Simulation summary

γ-trititanium pentaoxide; PBEsol+U; high-frequency dielectric constant ε∞: 5.88; ionic dielectric constant: 32.7; index of refraction (n): 2.43; birefringence: 0.162; electronic zero-frequency reflectivity R(0): 0.173; electronic dipole polarizability: 13.1 Å³ per formula unit; vs expt.: Ti3O5 (C2/m): refractive index = 2.19 (at 589 nm, least principal value)
HgCd2S3 in Cmc2_1, no. 36, p-type transport; HSE06+SOC; (S²σ/τ)_max at room temperature: 10 ×10¹⁰ W/(m K² s); (S²σ/τ)_max at T = 600 K: 30 ×10¹⁰ W/(m K² s); (S²σ/τ)_max at T = 900 K: 51 ×10¹⁰ W/(m K² s)
MgGa2TiO6 in R3, no. 146; DFT-r2SCAN; peak center of the strongest Raman line: 703 cm⁻¹; percentage contribution of the strongest mode to the total integrated Raman intensity: 16; scattering efficiency of the strongest Raman line: 87 ×10⁻⁹ per cm per sr; summed Raman efficiency ΣS_i (all peaks): 540 ×10⁻⁹ per cm per sr; average electronic permittivity εel: 4.38
BaSrZnP2 in Cmc2_1, no. 36; r2SCAN and r2SCAN+rVV10 (remark: signs depend on the cell's orientation); electronic contribution to the Pockels coefficient r33: 0.36 pm/V; electronic contribution to the Pockels coefficient r23: 0.54 pm/V; electronic contribution to the Pockels coefficient r13: -0.11 pm/V; electronic contribution to the Pockels coefficient r51: -0.11 pm/V; electronic contribution to the Pockels coefficient r42: 0.53 pm/V